DFT results

* reaction Rh(acac)(cod)* → Rh(cod)* + acac* on Rh(111) precovered with 1.3 acac per nm², 1.57 nm² cell, acac: acetylacetonate, cod: 1,5-cyclooctadiene: optB88-vdW//rev-vdW-DF2 (remark: the same calculation in rev-vdW-DF2 missed its lab check on clean surfaces' barriers; the clean surface's value is doubtful) energy of the transition state less that on the clean surface, both relative to the gas 0.24 eV
* dissociation of adsorbed HCOOH into adsorbed CHOH and O on Mo(110) with 2.3 preadsorbed Cp ligands per nm², surface cell area 1.75 nm²: rev-vdW-DF2 (remark: this method missed its lab check on clean surfaces' barriers; the barrier may be too high, as the path starts above the reactants' lowest state; the clean surface's cell may differ in width) energy of the transition state less that on the clean surface, both relative to the gas 0.13 eV
* reaction Ru(acac)3* → Ru(acac)2* + acac* on Ru(0001) precovered with 0.6 acac per nm², 1.59 nm² cell, acac: acetylacetonate: r²SCAN+rVV10//rev-vdW-DF2 (remark: the same calculation in rev-vdW-DF2 missed its lab check on clean surfaces' barriers; the barrier may be too high, as the path starts above the reactants' lowest state; DFT didn't follow the whole path; the clean surface's value is doubtful) energy of the transition state less that on the clean surface, both relative to the gas 0.89 eV
* HCHO* dissociation to CH2* + O* on F/Ir(111) with 13.6 F atoms/nm², surface cell area 1.03 nm²: rev-vdW-DF2 (remark: this method missed its lab check on clean surfaces' barriers; the barrier may be too high, as the path starts above the reactants' lowest state; the clean surface's value is doubtful) energy of the transition state less that on the clean surface, both relative to the gas -0.10 eV